Relaxed structures from a DFT study of Ni on Ta's site at the ⟨100⟩ edge dislocation in Ta (Im-3m)

They can include metastable forms and reference structures, such as a clean host or a free molecule. Learned potentials proposed many of the starting structures, and made any amorphous part.

The defect in the dipole's cell (NiTa407), relaxed in PBEsol with the first 200 atoms held:
408
Lattice="28.0768 0 0 0.112 27.8346 2.3206 0 0 9.2825" pbc="T T T"
Ta 12.309 1.242 2.318
Ta 5.327 1.472 2.318
Ta 8.729 1.502 2.318
Ta 14.313 3.249 2.318
Ta 3.347 3.497 2.319
Ta 10.697 3.538 2.317
Ta 7.019 3.828 2.317
Ta 16.106 5.436 2.319
Ta 19.435 5.353 2.319
Ta 26.097 5.458 2.318
Ta 1.37 5.593 2.318
Ta 12.763 5.572 2.317
Ta 4.778 5.749 2.321
Ta 9.258 5.774 2.313
Ta 17.836 7.697 2.318
Ta 21.106 7.659 2.319
Ta 24.381 7.711 2.319
Ta 14.589 7.81 2.318
Ta 27.636 7.831 2.318
Ta 2.739 8.019 2.319
Ta 11.427 8.005 2.315
Ta 5.71 8.284 2.317
Ta 8.484 8.375 2.315
Ta 19.503 10.005 2.319
Ta 22.727 10.01 2.32
Ta 16.317 10.117 2.317
Ta 25.921 10.127 2.32
Ta 0.963 10.323 2.319
Ta 13.211 10.316 2.317
Ta 4.005 10.595 2.318
Ta 10.188 10.617 2.316
Ta 7.082 10.804 2.316
Ta 14.852 12.637 2.318
Ta 2.404 12.882 2.318
Ta 11.787 12.89 2.317
Ta 5.515 13.109 2.318
Ta 8.672 13.114 2.316
Ta 3.933 15.4 2.317
Ta 10.266 15.406 2.318
Ta 7.101 15.495 2.317
Ta 5.497 17.825 2.317
Ta 8.721 17.83 2.318
Ta 10.388 20.138 2.319
Ta 7.118 20.176 2.318
Ta 5.461 22.47 2.318
Ta 8.789 22.482 2.318
Ta 10.51 24.734 2.319
Ta 7.131 24.783 2.318
Ta 5.442 27.041 2.318
Ta 8.841 27.06 2.318
Ta 3.553 1.359 4.638
Ta 10.469 1.425 4.638
Ta 7.043 1.525 4.638
Ta 1.551 3.376 4.639
Ta 12.562 3.352 4.638
Ta 5.207 3.688 4.639
Ta 8.789 3.801 4.638
Ta 17.769 5.387 4.64
Ta 24.431 5.407 4.639
Ta 14.436 5.5 4.639
Ta 27.765 5.52 4.638
Ta 11.097 5.629 4.637
Ta 3.053 5.663 4.64
Ta 6.778 5.936 4.645
Ta 16.206 7.748 4.639
Ta 19.47 7.666 4.639
Ta 22.744 7.674 4.64
Ta 26.014 7.767 4.639
Ta 1.161 7.909 4.639
Ta 12.992 7.902 4.637
Ta 4.266 8.111 4.638
Ta 9.918 8.076 4.635
Ta 7.119 8.6 4.637
Ta 17.903 10.046 4.639
Ta 21.115 9.994 4.641
Ta 24.33 10.056 4.641
Ta 14.75 10.207 4.638
Ta 27.495 10.216 4.64
Ta 2.487 10.444 4.639
Ta 11.692 10.442 4.636
Ta 5.509 10.768 4.638
Ta 8.679 10.779 4.637
Ta 0.867 12.76 4.639
Ta 13.315 12.758 4.638
Ta 3.943 13.016 4.638
Ta 10.246 13.026 4.637
Ta 7.096 13.143 4.637
Ta 11.829 15.316 4.639
Ta 5.514 15.464 4.637
Ta 8.687 15.472 4.638
Ta 7.109 17.841 4.638
Ta 10.322 17.789 4.639
Ta 5.48 20.161 4.638
Ta 8.754 20.169 4.639
Ta 10.455 22.448 4.638
Ta 7.124 22.491 4.639
Ta 5.441 24.76 4.639
Ta 8.823 24.775 4.639
Ta 10.546 27.007 4.639
Ta 7.143 27.07 4.639
Ta 12.309 1.242 6.959
Ta 5.327 1.472 6.959
Ta 8.729 1.501 6.959
Ta 14.313 3.249 6.96
Ta 3.347 3.497 6.96
Ta 10.697 3.538 6.958
Ta 7.019 3.828 6.959
Ta 16.106 5.436 6.96
Ta 19.435 5.353 6.96
Ta 26.097 5.458 6.959
Ta 1.37 5.593 6.959
Ta 12.763 5.572 6.958
Ta 4.778 5.749 6.962
Ta 9.258 5.774 6.954
Ta 17.836 7.697 6.96
Ta 21.106 7.659 6.961
Ta 24.381 7.711 6.96
Ta 14.589 7.81 6.959
Ta 27.636 7.831 6.959
Ta 2.739 8.019 6.96
Ta 11.427 8.005 6.956
Ta 5.71 8.284 6.958
Ta 8.484 8.375 6.956
Ta 19.503 10.005 6.96
Ta 22.727 10.01 6.962
Ta 16.317 10.117 6.959
Ta 25.921 10.127 6.961
Ta 0.963 10.323 6.96
Ta 13.211 10.316 6.958
Ta 4.005 10.595 6.959
Ta 10.188 10.617 6.957
Ta 7.082 10.804 6.958
Ta 14.852 12.637 6.959
Ta 2.404 12.882 6.959
Ta 11.787 12.89 6.958
Ta 5.515 13.109 6.959
Ta 8.672 13.114 6.957
Ta 3.933 15.4 6.958
Ta 10.266 15.406 6.959
Ta 7.101 15.495 6.958
Ta 5.497 17.825 6.958
Ta 8.721 17.83 6.959
Ta 10.388 20.138 6.96
Ta 7.118 20.176 6.959
Ta 5.461 22.47 6.96
Ta 8.789 22.482 6.959
Ta 10.51 24.734 6.96
Ta 7.131 24.783 6.959
Ta 5.442 27.041 6.959
Ta 8.841 27.06 6.96
Ta 3.553 1.359 9.279
Ta 10.469 1.425 9.279
Ta 7.043 1.525 9.279
Ta 1.551 3.376 9.28
Ta 12.562 3.352 9.279
Ta 5.206 3.688 9.28
Ta 8.789 3.801 9.279
Ta 17.769 5.387 9.281
Ta 24.431 5.407 9.279
Ta 14.436 5.5 9.28
Ta 27.765 5.52 9.279
Ta 11.097 5.629 9.277
Ta 3.053 5.663 9.281
Ta 6.778 5.936 9.285
Ta 16.206 7.748 9.28
Ta 19.47 7.666 9.28
Ta 22.744 7.674 9.281
Ta 26.014 7.767 9.28
Ta 1.161 7.909 9.28
Ta 12.992 7.902 9.277
Ta 4.266 8.111 9.279
Ta 9.918 8.076 9.276
Ta 7.119 8.6 9.277
Ta 17.903 10.046 9.279
Ta 21.115 9.994 9.281
Ta 24.33 10.056 9.282
Ta 14.75 10.207 9.279
Ta 27.495 10.216 9.28
Ta 2.487 10.444 9.28
Ta 11.692 10.442 9.277
Ta 5.509 10.768 9.279
Ta 8.679 10.779 9.277
Ta 0.867 12.76 9.28
Ta 13.315 12.758 9.279
Ta 3.943 13.016 9.279
Ta 10.246 13.026 9.278
Ta 7.096 13.143 9.278
Ta 11.829 15.316 9.28
Ta 5.514 15.464 9.278
Ta 8.687 15.472 9.279
Ta 7.109 17.841 9.278
Ta 10.322 17.789 9.28
Ta 5.48 20.161 9.279
Ta 8.754 20.169 9.28
Ta 10.455 22.448 9.279
Ta 7.125 22.491 9.279
Ta 5.441 24.76 9.28
Ta 8.823 24.775 9.28
Ta 10.546 27.007 9.279
Ta 7.143 27.07 9.279
Ta 19.386 0.753 2.318
Ta 22.778 0.784 2.319
Ta 15.974 0.893 2.319
Ta 26.249 0.968 2.319
Ta 1.748 1.222 2.318
Ta 21.086 3.041 2.319
Ta 17.717 3.091 2.318
Ta 24.459 3.122 2.318
Ta 27.885 3.281 2.318
Ta 22.759 5.362 2.318
Ta 17.967 12.425 2.318
Ta 21.129 12.355 2.317
Ta 24.285 12.45 2.318
Ta 27.395 12.646 2.318
Ta 19.561 14.732 2.314
Ta 22.704 14.772 2.312
Ta 16.437 14.919 2.317
Ta 25.794 14.972 2.316
Ta 0.803 15.192 2.319
Ta 13.368 15.193 2.319
Ta 21.139 17.069 2.311
Ta 18.002 17.167 2.313
Ta 24.176 17.297 2.305
Ta 14.987 17.505 2.322
Ta 27.235 17.513 2.316
Ta 2.296 17.697 2.318
Ta 11.899 17.716 2.32
Ta 19.622 19.332 2.314
Ta 22.428 19.643 2.317
Ta 16.745 19.827 2.332
Ta 25.482 19.828 2.32
Ta 0.598 19.989 2.319
Ta 13.626 20.031 2.321
Ta 3.845 20.115 2.318
Ta 19.08 21.978 2.331
Ta 23.538 22.085 2.288
Ta 26.884 22.234 2.321
Ta 15.467 22.28 2.322
Ta 2.138 22.37 2.32
Ta 12.118 22.405 2.319
Ta 21.297 23.978 2.305
Ta 17.597 24.235 2.303
Ta 24.945 24.358 2.309
Ta 0.362 24.565 2.318
Ta 13.914 24.591 2.32
Ta 3.761 24.713 2.319
Ta 19.527 26.27 2.311
Ta 22.923 26.356 2.308
Ta 15.957 26.554 2.318
Ta 26.525 26.648 2.325
Ta 1.994 26.885 2.318
Ta 12.275 26.925 2.318
Ta 21.076 0.745 4.644
Ta 17.692 0.8 4.644
Ta 24.499 0.866 4.636
Ta 14.182 1.041 4.64
Ta 28.031 1.094 4.638
Ta 19.397 3.047 4.641
Ta 22.774 3.073 4.639
Ta 16.024 3.156 4.639
Ta 26.162 3.194 4.637
Ta 21.096 5.342 4.64
Ta 19.545 12.361 4.64
Ta 22.711 12.381 4.641
Ta 16.401 12.514 4.639
Ta 25.846 12.539 4.64
Ta 21.134 14.708 4.64
Ta 17.992 14.793 4.641
Ta 24.258 14.852 4.64
Ta 14.905 15.066 4.64
Ta 27.333 15.082 4.639
Ta 2.358 15.306 4.638
Ta 19.544 17.064 4.64
Ta 22.679 17.132 4.64
Ta 16.507 17.362 4.64
Ta 25.698 17.409 4.639
Ta 0.713 17.612 4.638
Ta 13.458 17.623 4.639
Ta 3.892 17.773 4.637
Ta 21.028 19.338 4.64
Ta 18.232 19.709 4.642
Ta 23.927 19.751 4.639
Ta 15.208 19.926 4.642
Ta 27.062 19.921 4.639
Ta 2.215 20.055 4.638
Ta 12.015 20.092 4.639
Ta 21.659 21.946 4.639
Ta 17.171 22.218 4.642
Ta 25.206 22.169 4.638
Ta 0.475 22.306 4.639
Ta 13.794 22.344 4.639
Ta 3.798 22.423 4.639
Ta 19.52 24.009 4.64
Ta 23.105 24.179 4.639
Ta 15.69 24.476 4.639
Ta 26.704 24.468 4.639
Ta 2.071 24.646 4.639
Ta 12.207 24.673 4.639
Ta 21.202 26.307 4.639
Ta 17.794 26.363 4.639
Ta 24.71 26.497 4.64
Ta 0.229 26.766 4.639
Ta 14.08 26.773 4.638
Ta 3.731 26.98 4.638
Ta 19.376 0.747 6.959
Ta 22.785 0.802 6.96
Ta 15.971 0.888 6.959
Ta 26.254 0.979 6.96
Ta 1.75 1.223 6.959
Ta 21.087 3.039 6.96
Ta 17.712 3.09 6.959
Ta 24.461 3.127 6.959
Ta 27.886 3.281 6.96
Ta 22.759 5.365 6.959
Ta 17.967 12.426 6.961
Ta 21.129 12.355 6.964
Ta 24.285 12.451 6.963
Ta 27.395 12.645 6.961
Ta 19.562 14.733 6.967
Ta 22.705 14.772 6.968
Ta 16.437 14.92 6.963
Ta 25.794 14.971 6.964
Ta 0.804 15.192 6.959
Ta 13.367 15.193 6.959
Ta 21.14 17.069 6.969
Ta 18.001 17.165 6.967
Ta 24.177 17.298 6.972
Ta 14.987 17.505 6.959
Ta 27.236 17.513 6.962
Ta 2.296 17.697 6.957
Ta 11.899 17.716 6.959
Ta 19.621 19.331 6.969
Ta 22.428 19.643 6.961
Ta 16.745 19.827 6.951
Ta 25.482 19.829 6.958
Ta 0.598 19.989 6.958
Ta 13.626 20.03 6.959
Ta 3.846 20.115 6.958
Ta 19.081 21.976 6.96
Ta 23.539 22.085 6.989
Ta 26.884 22.234 6.957
Ta 15.467 22.28 6.96
Ta 2.139 22.37 6.959
Ta 12.118 22.405 6.958
Ta 21.297 23.978 6.976
Ta 17.597 24.235 6.975
Ta 24.945 24.359 6.967
Ta 0.362 24.565 6.96
Ta 13.914 24.59 6.957
Ta 3.761 24.713 6.959
Ta 19.528 26.27 6.966
Ta 22.923 26.356 6.97
Ta 15.957 26.554 6.96
Ta 26.525 26.648 6.955
Ta 1.993 26.885 6.958
Ta 12.275 26.925 6.958
Ta 21.076 0.745 9.275
Ta 17.692 0.799 9.275
Ta 24.498 0.866 9.285
Ta 14.181 1.042 9.28
Ta 28.031 1.094 9.281
Ta 19.398 3.046 9.279
Ta 22.774 3.073 9.279
Ta 16.025 3.156 9.28
Ta 26.162 3.194 9.282
Ta 21.097 5.341 9.28
Ta 19.546 12.371 9.281
Ta 22.71 12.392 9.282
Ta 16.402 12.515 9.28
Ta 25.846 12.541 9.281
Ta 21.132 14.743 9.281
Ta 17.997 14.807 9.281
Ta 24.253 14.87 9.281
Ta 14.902 15.059 9.281
Ta 27.337 15.078 9.28
Ta 2.358 15.306 9.28
Ta 19.572 17.145 9.281
Ta 22.641 17.228 9.28
Ta 16.499 17.34 9.282
Ta 25.698 17.402 9.28
Ta 0.718 17.612 9.28
Ta 13.455 17.623 9.281
Ta 3.893 17.772 9.278
Ta 18.189 19.675 9.284
Ta 20.969 19.739 9.28
Ta 23.934 19.749 9.28
Ta 15.205 19.919 9.282
Ta 27.076 19.907 9.28
Ta 2.219 20.055 9.28
Ta 12.016 20.094 9.28
Ni 22.163 21.946 9.279
Ta 17.146 22.2 9.283
Ta 25.264 22.164 9.28
Ta 0.484 22.307 9.281
Ta 13.793 22.339 9.28
Ta 3.796 22.423 9.28
Ta 19.566 23.891 9.281
Ta 23.156 24.243 9.28
Ta 15.666 24.471 9.28
Ta 26.71 24.48 9.281
Ta 2.074 24.647 9.28
Ta 12.206 24.672 9.28
Ta 17.796 26.335 9.279
Ta 21.203 26.266 9.28
Ta 24.735 26.531 9.282
Ta 0.229 26.772 9.28
Ta 14.073 26.773 9.279
Ta 3.73 26.981 9.279

The defect in the dipole's cell (NiTa407), relaxed in PBEsol with the first 194 atoms held:
408
Lattice="28.0768 0 0 0.112 27.8346 2.3206 0 0 9.2825" pbc="T T T"
Ta 19.383 0.775 2.318
Ta 22.782 0.793 2.319
Ta 15.951 0.914 2.319
Ta 26.24 0.953 2.319
Ta 17.715 3.101 2.318
Ta 21.093 3.052 2.319
Ta 24.468 3.122 2.318
Ta 14.313 3.249 2.318
Ta 27.883 3.274 2.318
Ta 3.347 3.497 2.319
Ta 10.697 3.538 2.317
Ta 7.019 3.828 2.317
Ta 16.106 5.436 2.319
Ta 19.435 5.353 2.319
Ta 22.764 5.365 2.319
Ta 26.097 5.458 2.318
Ta 1.37 5.593 2.318
Ta 12.763 5.572 2.317
Ta 4.778 5.749 2.321
Ta 9.258 5.774 2.313
Ta 17.836 7.697 2.318
Ta 21.106 7.659 2.319
Ta 24.381 7.711 2.319
Ta 14.589 7.81 2.318
Ta 27.636 7.831 2.318
Ta 2.739 8.019 2.319
Ta 11.427 8.005 2.315
Ta 5.71 8.284 2.317
Ta 8.484 8.375 2.315
Ta 19.503 10.005 2.319
Ta 22.727 10.01 2.32
Ta 16.317 10.117 2.317
Ta 25.921 10.127 2.32
Ta 0.963 10.323 2.319
Ta 13.211 10.316 2.317
Ta 21.123 12.34 2.32
Ta 17.958 12.429 2.319
Ta 24.292 12.435 2.32
Ta 19.552 14.721 2.321
Ta 22.71 14.726 2.319
Ta 21.143 17.031 2.32
Ta 19.74 19.46 2.322
Ta 22.514 19.551 2.32
Ta 18.967 22.061 2.325
Ta 23.446 22.086 2.318
Ta 21.206 24.007 2.319
Ta 19.495 26.333 2.319
Ta 22.897 26.362 2.319
Ta 17.678 0.828 4.639
Ta 21.081 0.765 4.639
Ta 24.498 0.855 4.64
Ta 19.401 3.06 4.639
Ta 22.783 3.075 4.639
Ta 16.023 3.164 4.639
Ta 26.164 3.188 4.639
Ta 1.551 3.376 4.639
Ta 12.562 3.352 4.638
Ta 5.207 3.688 4.639
Ta 8.789 3.801 4.638
Ta 21.1 5.344 4.639
Ta 17.769 5.387 4.64
Ta 24.431 5.407 4.639
Ta 14.436 5.5 4.639
Ta 27.765 5.52 4.638
Ta 11.097 5.629 4.637
Ta 3.053 5.663 4.64
Ta 6.778 5.936 4.645
Ta 16.206 7.748 4.639
Ta 19.47 7.666 4.639
Ta 22.744 7.674 4.64
Ta 26.014 7.767 4.639
Ta 1.161 7.909 4.639
Ta 12.992 7.902 4.637
Ta 4.266 8.111 4.638
Ta 9.918 8.076 4.635
Ta 7.119 8.6 4.637
Ta 17.903 10.046 4.639
Ta 21.115 9.994 4.641
Ta 24.33 10.056 4.641
Ta 14.75 10.207 4.638
Ta 27.495 10.216 4.64
Ta 19.537 12.363 4.64
Ta 22.71 12.371 4.641
Ta 16.396 12.52 4.639
Ta 25.858 12.526 4.64
Ta 21.129 14.691 4.641
Ta 17.979 14.809 4.641
Ta 24.281 14.818 4.64
Ta 19.545 17.056 4.641
Ta 22.715 17.067 4.64
Ta 21.105 19.235 4.641
Ta 21.446 21.899 4.638
Ta 19.435 24.034 4.64
Ta 23.018 24.146 4.639
Ta 21.181 26.31 4.64
Ta 17.755 26.41 4.64
Ta 24.671 26.476 4.64
Ta 19.383 0.775 6.96
Ta 22.782 0.793 6.96
Ta 15.951 0.914 6.96
Ta 26.24 0.953 6.96
Ta 17.715 3.101 6.96
Ta 21.093 3.052 6.96
Ta 24.468 3.122 6.959
Ta 14.313 3.249 6.96
Ta 27.883 3.274 6.959
Ta 3.347 3.497 6.96
Ta 10.697 3.538 6.958
Ta 7.019 3.828 6.959
Ta 16.106 5.436 6.96
Ta 19.435 5.353 6.96
Ta 22.764 5.365 6.96
Ta 26.097 5.458 6.959
Ta 1.37 5.593 6.959
Ta 12.763 5.572 6.958
Ta 4.778 5.749 6.962
Ta 9.258 5.774 6.954
Ta 17.836 7.697 6.96
Ta 21.106 7.659 6.961
Ta 24.381 7.711 6.96
Ta 14.589 7.81 6.959
Ta 27.636 7.831 6.959
Ta 2.739 8.019 6.96
Ta 11.427 8.005 6.956
Ta 5.71 8.284 6.958
Ta 8.484 8.375 6.956
Ta 19.503 10.005 6.96
Ta 22.727 10.01 6.962
Ta 16.317 10.117 6.959
Ta 25.921 10.127 6.961
Ta 0.963 10.323 6.96
Ta 13.211 10.316 6.958
Ta 21.123 12.34 6.962
Ta 17.958 12.429 6.96
Ta 24.292 12.435 6.961
Ta 19.552 14.721 6.962
Ta 22.71 14.726 6.961
Ta 21.143 17.031 6.961
Ta 19.741 19.461 6.963
Ta 22.515 19.551 6.961
Ta 18.966 22.062 6.966
Ta 23.446 22.086 6.959
Ta 21.206 24.007 6.961
Ta 19.495 26.333 6.96
Ta 22.897 26.362 6.96
Ta 17.678 0.828 9.28
Ta 21.081 0.765 9.28
Ta 24.498 0.855 9.281
Ta 19.401 3.06 9.28
Ta 22.783 3.075 9.28
Ta 16.023 3.164 9.28
Ta 26.164 3.188 9.28
Ta 1.551 3.376 9.28
Ta 12.562 3.352 9.279
Ta 5.206 3.688 9.28
Ta 8.789 3.801 9.279
Ta 21.1 5.343 9.28
Ta 17.769 5.387 9.281
Ta 24.431 5.407 9.279
Ta 14.436 5.5 9.28
Ta 27.765 5.52 9.279
Ta 11.097 5.629 9.277
Ta 3.053 5.663 9.281
Ta 6.778 5.936 9.285
Ta 16.206 7.748 9.28
Ta 19.47 7.666 9.28
Ta 22.744 7.674 9.281
Ta 26.014 7.767 9.28
Ta 1.161 7.909 9.28
Ta 12.992 7.902 9.277
Ta 4.266 8.111 9.279
Ta 9.918 8.076 9.276
Ta 7.119 8.6 9.277
Ta 17.903 10.046 9.279
Ta 21.115 9.994 9.281
Ta 24.33 10.056 9.282
Ta 14.75 10.207 9.279
Ta 27.495 10.216 9.28
Ta 19.537 12.363 9.281
Ta 22.71 12.371 9.282
Ta 16.395 12.52 9.279
Ta 25.858 12.526 9.28
Ta 21.129 14.691 9.282
Ta 17.979 14.809 9.282
Ta 24.282 14.818 9.281
Ta 19.545 17.056 9.282
Ta 22.715 17.067 9.281
Ta 21.105 19.235 9.282
Ta 21.447 21.899 9.277
Ta 19.435 24.034 9.281
Ta 23.018 24.146 9.28
Ta 21.181 26.31 9.28
Ta 17.755 26.41 9.281
Ta 24.671 26.476 9.281
Ta 1.741 1.213 2.318
Ta 12.308 1.241 2.317
Ta 5.327 1.47 2.32
Ta 8.73 1.499 2.32
Ta 4.004 10.597 2.318
Ta 10.188 10.619 2.316
Ta 7.081 10.804 2.317
Ta 14.849 12.64 2.318
Ta 27.406 12.644 2.319
Ta 2.406 12.886 2.318
Ta 11.784 12.895 2.317
Ta 5.514 13.106 2.318
Ta 8.672 13.112 2.316
Ta 16.436 14.947 2.319
Ta 25.822 14.954 2.32
Ta 0.825 15.2 2.319
Ta 13.368 15.204 2.319
Ta 3.941 15.407 2.317
Ta 10.257 15.414 2.317
Ta 7.101 15.483 2.317
Ta 18.034 17.219 2.32
Ta 24.222 17.24 2.319
Ta 15.007 17.522 2.32
Ta 27.267 17.515 2.319
Ta 2.312 17.713 2.318
Ta 11.898 17.723 2.319
Ta 5.504 17.838 2.317
Ta 8.712 17.843 2.317
Ta 16.792 19.83 2.322
Ta 25.49 19.817 2.319
Ta 0.601 20.003 2.319
Ta 13.623 20.024 2.319
Ta 3.865 20.123 2.318
Ta 10.367 20.135 2.317
Ta 7.118 20.172 2.317
Ta 26.863 22.24 2.319
Ta 15.451 22.261 2.319
Ta 2.143 22.37 2.319
Ta 12.102 22.392 2.317
Ta 5.469 22.454 2.319
Ta 8.781 22.465 2.317
Ta 17.523 24.296 2.319
Ta 24.881 24.336 2.318
Ta 0.351 24.555 2.318
Ta 13.901 24.58 2.318
Ta 3.767 24.705 2.319
Ta 10.499 24.726 2.318
Ta 7.132 24.798 2.318
Ta 15.91 26.59 2.319
Ta 26.489 26.617 2.319
Ta 1.989 26.875 2.318
Ta 12.269 26.915 2.318
Ta 5.442 27.04 2.318
Ta 8.841 27.059 2.318
Ta 14.158 1.056 4.639
Ta 28.019 1.076 4.639
Ta 3.552 1.356 4.639
Ta 10.471 1.422 4.638
Ta 7.042 1.519 4.638
Ta 2.487 10.446 4.64
Ta 11.692 10.444 4.637
Ta 5.509 10.77 4.64
Ta 8.679 10.781 4.638
Ta 0.869 12.763 4.639
Ta 13.312 12.762 4.639
Ta 3.945 13.022 4.639
Ta 10.243 13.032 4.638
Ta 7.095 13.15 4.636
Ta 14.905 15.081 4.64
Ta 27.361 15.078 4.64
Ta 2.373 15.316 4.639
Ta 11.822 15.323 4.639
Ta 5.516 15.474 4.643
Ta 8.684 15.482 4.645
Ta 16.53 17.395 4.641
Ta 25.739 17.391 4.638
Ta 0.737 17.623 4.641
Ta 13.466 17.633 4.641
Ta 3.912 17.788 4.642
Ta 7.109 17.834 4.625
Ta 10.302 17.799 4.644
Ta 23.958 19.725 4.639
Ta 18.306 19.762 4.642
Ta 15.228 19.934 4.641
Ta 27.067 19.925 4.639
Ta 2.234 20.067 4.641
Ta 11.994 20.085 4.64
Ta 17.123 22.208 4.641
Ta 25.175 22.172 4.638
Ta 0.472 22.309 4.642
Ta 13.775 22.329 4.641
Ta 3.817 22.415 4.645
Ta 10.433 22.435 4.642
Ta 7.125 22.491 4.63
Ta 15.654 24.481 4.639
Ta 26.68 24.456 4.638
Ta 2.071 24.638 4.64
Ta 5.449 24.745 4.649
Ta 12.191 24.662 4.64
Ta 8.817 24.761 4.648
Ta 0.214 26.752 4.64
Ta 14.057 26.773 4.639
Ta 3.731 26.972 4.638
Ta 10.542 27 4.639
Ta 7.143 27.063 4.638
Ta 5.509 20.157 4.669
Ta 8.723 20.165 4.669
Ta 1.741 1.213 6.959
Ta 12.307 1.241 6.959
Ta 5.327 1.47 6.957
Ta 8.73 1.499 6.957
Ta 4.004 10.598 6.959
Ta 10.189 10.62 6.958
Ta 7.081 10.805 6.958
Ta 14.85 12.639 6.959
Ta 27.405 12.642 6.96
Ta 2.406 12.889 6.96
Ta 11.783 12.898 6.958
Ta 5.517 13.115 6.959
Ta 8.669 13.121 6.957
Ta 16.436 14.946 6.961
Ta 25.822 14.954 6.96
Ta 0.827 15.202 6.96
Ta 13.366 15.206 6.96
Ta 3.942 15.415 6.958
Ta 10.256 15.424 6.959
Ta 7.1 15.511 6.958
Ta 18.035 17.218 6.961
Ta 24.22 17.239 6.96
Ta 15.01 17.521 6.96
Ta 27.264 17.513 6.96
Ta 2.32 17.716 6.959
Ta 11.89 17.727 6.96
Ta 5.524 17.862 6.958
Ta 8.69 17.869 6.958
Ta 16.794 19.831 6.963
Ta 25.489 19.817 6.96
Ta 0.586 20.003 6.96
Ta 13.638 20.025 6.961
Ta 3.845 20.119 6.959
Ta 10.385 20.133 6.958
Ni 7.118 20.174 6.958
Ta 26.859 22.24 6.96
Ta 15.456 22.262 6.961
Ta 2.15 22.37 6.96
Ta 5.494 22.429 6.96
Ta 8.758 22.444 6.959
Ta 12.097 22.392 6.959
Ta 17.524 24.296 6.96
Ta 24.88 24.336 6.959
Ta 0.351 24.554 6.96
Ta 13.902 24.58 6.959
Ta 3.773 24.695 6.96
Ta 10.494 24.718 6.96
Ta 7.133 24.762 6.959
Ta 15.912 26.591 6.96
Ta 26.487 26.618 6.96
Ta 1.991 26.874 6.959
Ta 12.267 26.914 6.959
Ta 5.443 27.036 6.959
Ta 8.84 27.056 6.96
Ta 5.51 20.156 9.248
Ta 8.723 20.165 9.247
Ta 14.16 1.057 9.28
Ta 28.018 1.077 9.281
Ta 3.554 1.356 9.28
Ta 10.469 1.422 9.279
Ta 7.043 1.524 9.28
Ta 2.487 10.446 9.281
Ta 11.692 10.444 9.277
Ta 5.509 10.77 9.278
Ta 8.679 10.781 9.277
Ta 0.869 12.763 9.28
Ta 13.312 12.762 9.279
Ta 3.945 13.022 9.279
Ta 10.243 13.033 9.278
Ta 7.096 13.15 9.28
Ta 14.905 15.08 9.28
Ta 27.361 15.078 9.28
Ta 2.373 15.316 9.279
Ta 11.822 15.323 9.279
Ta 5.516 15.473 9.271
Ta 8.683 15.482 9.272
Ta 16.53 17.394 9.283
Ta 25.739 17.392 9.281
Ta 0.738 17.624 9.278
Ta 13.466 17.633 9.279
Ta 3.912 17.789 9.274
Ta 7.108 17.834 9.29
Ta 10.302 17.799 9.275
Ta 23.959 19.725 9.281
Ta 18.306 19.761 9.284
Ta 15.228 19.933 9.283
Ta 27.066 19.926 9.281
Ta 2.234 20.067 9.278
Ta 11.994 20.084 9.278
Ta 17.123 22.207 9.283
Ta 25.175 22.172 9.281
Ta 0.472 22.309 9.279
Ta 13.776 22.329 9.278
Ta 3.817 22.415 9.275
Ta 10.433 22.436 9.274
Ta 7.125 22.492 9.288
Ta 15.654 24.481 9.281
Ta 26.68 24.456 9.28
Ta 2.071 24.638 9.279
Ta 5.449 24.746 9.27
Ta 12.191 24.662 9.278
Ta 8.817 24.761 9.27
Ta 0.214 26.752 9.278
Ta 14.057 26.773 9.279
Ta 3.73 26.972 9.279
Ta 10.542 27 9.28
Ta 7.143 27.064 9.281
